## Co$_{2}$Ni$_{3}$Cu (0001) (P$\bar{3}$m1), thickness t = 6.1 Å
r²SCAN+rVV10 results
density of states within about 0.2 eV of the Fermi energy: 0.912 states/eV per atom
highest spin magnetic moment among all atomic sites: 2.017 Bohr magnetons

## ZrAg$_{4}$, (001) film, film thickness ~14 Å, {110}-oriented with respect to the parent cubic axes, Cu in place of the outermost Ag
HSE12+SOC results
density of states within about 0.2 eV of the Fermi energy: 0.357 states/eV per atom

## Ni$_{7}$Cu$_{2}$ (10$\bar{1}$0) (P$\bar{6}$2m), thickness t = 17.6 Å
r2SCAN results
density of states within about 0.2 eV of the Fermi energy: 0.947 states/eV per atom
DOS spin polarization near E$_{F}$: -67.63 %
highest spin magnetic moment among all atomic sites: 0.837 Bohr magnetons

## LaZnSi (11$\bar{2}$0) (P6$_{3}$/mmc), thickness t = 4.2 Å
BLYP results
density of states within about 0.2 eV of the Fermi energy: 0.964 states/eV per atom

## platinum (110) (I4/mmm), thickness t = 7.1 Å
LDA results
density of states within about 0.2 eV of the Fermi energy: 1.793 states/eV per atom

## Ni$_{4}$Au$_{3}$ (100) (I4/mmm), thickness t = 4.1 Å
PBEsol+SOC results
density of states within about 0.2 eV of the Fermi energy: 1.226 states/eV per atom
highest spin magnetic moment among all atomic sites: 0.775 Bohr magnetons
maximum absolute local orbital moment: 0.084 Bohr magnetons

## Ta$_{4}$Mo$_{3}$ (11$\bar{2}$0) (R3m), thickness t = 11.3 Å
BEEF-vdW results
density of states within about 0.2 eV of the Fermi energy: 0.858 states/eV per atom

## InSnBi (100) (I4mm), thickness t = 7.2 Å
r2SCAN results
remark: doubtful
density of states within about 0.2 eV of the Fermi energy: 0.319 states/eV per atom

## Fe$_{5}$O$_{8}$ (110) (C2/m), thickness t = 14.3 Å
r2SCAN results
density of states within about 0.2 eV of the Fermi energy: 0.192 states/eV per atom
DOS spin polarization near E$_{F}$: -99.93 %
highest spin magnetic moment among all atomic sites: 4.046 Bohr magnetons

## GeSeTe (Pmm2), sheet, 3L
r²SCAN+rVV10 results
density of states within about 0.2 eV of the Fermi energy: 0.265 states/eV per atom

## Hf$_{3}$Nb$_{2}$C$_{3}$N$_{2}$ (110) (I4/mmm), thickness t = 9.0 Å
r2SCAN results
density of states within about 0.2 eV of the Fermi energy: 0.269 states/eV per atom

## ErPdAsP (100) (P4/nmm), thickness t = 3.9 Å
PBEsol results
remark: doubtful
density of states within about 0.2 eV of the Fermi energy: 1.950 states/eV per atom

## Hf$_{4}$RhIn (110) (P4/mmm), thickness t = 4.6 Å
PBEsol results
density of states within about 0.2 eV of the Fermi energy: 1.125 states/eV per atom

## YGa$_{3}$Al$_{2}$ (10$\bar{1}$0) (P$\bar{3}$m1), thickness t = 15.7 Å
HSE06 results
density of states within about 0.2 eV of the Fermi energy: 0.271 states/eV per atom

## Hf$_{5}$MoFe$_{4}$ (110) (P4/mmm), thickness t = 4.4 Å
r²SCAN+rVV10 results
density of states within about 0.2 eV of the Fermi energy: 1.036 states/eV per atom

## AgSbSe$_{3}$ (100) (C2/m), thickness t = 6.8 Å
MS1 results
density of states within about 0.2 eV of the Fermi energy: 0.360 states/eV per atom

## InCrO$_{2}$ (11$\bar{2}$0) (R$\bar{3}$m), thickness t = 7.5 Å
r2SCAN results
density of states within about 0.2 eV of the Fermi energy: 0.140 states/eV per atom
DOS spin polarization near E$_{F}$: 13.39 %
highest spin magnetic moment among all atomic sites: 2.591 Bohr magnetons

## Au$_{5}$Cu$_{4}$ (001) (I4/mmm), thickness t = 7.3 Å
r²SCAN+SOC results
remark: doubtful
density of states within about 0.2 eV of the Fermi energy: 0.261 states/eV per atom

## CrIr$_{2}$Zn (110) (P4/mmm), thickness t = 5.8 Å
PBEsol+SOC results
remark: doubtful
density of states within about 0.2 eV of the Fermi energy: 1.024 states/eV per atom
highest spin magnetic moment among all atomic sites: 1.732 Bohr magnetons
maximum absolute local orbital moment: 0.107 Bohr magnetons

## CuPSe (001) (Pnma), thickness t = 10.7 Å
r²SCAN-L results
density of states within about 0.2 eV of the Fermi energy: 0.504 states/eV per atom

## RhAuIn$_{4}$ (101) (P4/mmm), thickness t = 11.1 Å
PBEsol results
density of states within about 0.2 eV of the Fermi energy: 0.520 states/eV per atom

## TaPd (P4/mmm)
WC results
density of states within about 0.2 eV of the Fermi energy: 0.759 states/eV per atom
Fermi-surface average of v$_{F}$: 5.319 10⁵ m/s
G$_{H}$: 78.50 GPa
E$_{VRH}$: 211.5 GPa
elastic stiffness coefficient c$_{11}$: 408.6 GPa
elastic stiffness coefficient c$_{12}$: 112.4 GPa

## CaWF$_{6}$ (001) (Fm$\bar{3}$m), thickness t = 12.6 Å
r2SCAN results
density of states within about 0.2 eV of the Fermi energy: 1.622 states/eV per atom

## Ca3MgIn (Cmcm), (001) surface, 10.9 Å film
PBEsol results
density of states within about 0.2 eV of the Fermi energy: 0.712 states/eV per atom